## o-HfO2 [No. 29], (Si_Hf–Sc_Hf) defect complex, C1 geometry, q = -2
r2SCAN meta-GGA results
average distance between the defect Si atom and 3 neighboring O atoms: 1.686 Å
total magnetic moment (spin contribution): 1 μB